Calculated properties

r²SCAN on r²SCAN+rVV10 geometries run on polar o-phase (Pca21) ZrO2 (111) film with 3 layers of metal ions and vacuum on both sides, polar c axis, OH⁻ groups added to the positive face and H⁺ ions to the negative face, 1 of each per 46 Å² surface cell (remark: not checked against measurements; sensitive to the arrangement of H) finished: E_vac at the face with positive polarisation charge referenced to E_vac at the face with negative polarisation charge = 0.34 eV
LDA on r²SCAN+rVV10 geometries run on polar o-phase (Pca21) HfO2 (101) film with 8 layers of metal ions and vacuum on both sides, polar direction c, strained -3% along both in-plane directions, compensating ions added per 34 Å² cell: 1 OH⁻ on the positive side, 1 H⁺ on the negative side (remark: not checked against measurements; sensitive to the arrangement of H) finished: E_vac at the face with positive polarisation charge referenced to E_vac at the face with negative polarisation charge = 0.03 eV
r²SCAN on r²SCAN+rVV10 geometries run on a free-standing (111) film of 5 cation layers cut from polar orthorhombic (Pca21) Hf0.5Zr0.5O2, polar axis c, Hf and Zr in alternate planes, at -3% biaxial strain, with 1 × (OH⁻ added on the positive face and H⁺ added on the negative face) per 43 Å² cell (remark: not checked against measurements; sensitive to the arrangement of H) finished: E_vac at the face with positive polarisation charge referenced to E_vac at the face with negative polarisation charge = 0.06 eV